Calculated properties

According to PBEsol, the (10-10) surface plane of NiAs-type BiNi (10.7 Å thick) has a density of states within about 0.2 eV of the Fermi level of 0.687 states/eV per atom.